film of lead sulfide (110) (Fm-3m) on Al<sub>2</sub>Ge<sub>2</sub>O<sub>7</sub>(11-1) (C2/c) | r²SCAN+rVV10 | work of separation: 0.453 J/m² | shortest distance across: 2.30 Å | interface dipole: -0.878 eV
bismuth(0001)–rutile-structured titanium dioxide (101) interface | r²SCAN+rVV10 (remark: this method failed a lab check: a work of adhesion's change between two substrates) | work of separation: 0.330 J/m² | work of adhesion (at most twice the metal's surface energy): 0.331 J/m² | contact angle: 86.2 degrees
film of rubidium hydride (100) (Fm-3m) on molybdenum diselenide (0001) (P6<sub>3</sub>/mmc) | r²SCAN+rVV10 | work of separation: 0.279 J/m² | shortest distance across: 3.58 Å | interface dipole: -1.03 eV
P6/mmm FeSn(10-10) on Fm-3m Cu(111), fit 2 | r²SCAN+rVV10 | work of separation: 2.42 J/m² | shortest distance across: 2.53 Å | contact potential: -0.546 eV